DFT results

S$_3$Sb$_4$SeTe$_2$, sheet, +2% uniaxial strain along the shortest lattice vector
functional: DFT-PBEsol
frequency of the lowest Γ-point optical mode (negative values denote imaginary frequencies): 26.62 cm-1

AlN$_2$W (space group P3m1, trigonal)
functional: MACE-MPA-0 (machine-learned potential)
frequency of the lowest Γ-point optical mode (negative values denote imaginary frequencies): 147.0 cm-1

Bi-I, external pressure of 4.5 GPa
functional: SevenNet-l3i5 (machine-learned potential)
frequency of the lowest Γ-point optical mode (negative values denote imaginary frequencies): 58.69 cm-1

gamma-AlTi, external pressure of 6 GPa
functional: EAM (force field)
frequency of the lowest Γ-point optical mode (negative values denote imaginary frequencies): 300.6 cm-1

BaGe$_2$O$_6$Pb (space group P4/mmm, tetragonal)
functional: SevenNet-0 (machine-learned potential)
frequency of the lowest Γ-point optical mode (negative values denote imaginary frequencies): -49.32 cm-1

HfZr2NbN4 (space group R3m)
functional: MACE-MPA-0 (machine-learned potential)
frequency of the lowest Γ-point optical mode (negative values denote imaginary frequencies): 73.73 cm-1

InGaAs2 (space group P3m1)
functional: PET-MAD-S 1.6+D3(BJ) (machine-learned potential)
frequency of the lowest Γ-point optical mode (negative values denote imaginary frequencies): 52.57 cm-1

hexagonal ILi
functional: MACE-MPA-0+D3(BJ) (machine-learned potential)
frequency of the lowest Γ-point optical mode (negative values denote imaginary frequencies): 28.16 cm-1